DFT results

Formula  Space group  Theory  E_f [eV atom⁻¹]
BaGa  R3̄m, No. 166  r²SCAN+rVV10  -0.48
Ti6Co2N  P21/c  r2SCAN  -0.57